Computed values

Task: estimate the PBE0-D3(BJ)//ωB97X-D3(BJ) result for the gas-phase ion-pair formation e⁻ + C6F5 → C6F4⁺ (SMILES Fc1c#cc(F)c(F)c1F) + F⁻ + e⁻ (parent molecule: pentafluorophenyl radical) (remark: not checked against measurements).
Answer: thermochemical threshold energy at 0 K 10.54 eV